Task: estimate the AM05+U result for AgZn2I5 (P1) (remark: doubtful).
Answer: hole conductivity effective mass (directional harmonic mean) 2.539 m₀